DFT results

At the GGA-PBE level, ordered K0.5Na0.5Cl (space group R-3m) shows a mean atomic volume of 27 Å³/atom. At the GGA-PBEsol level, AuC6 (space group P6/mmm) (at a pressure of 3 GPa) shows a volumetric strain of -8.128 %.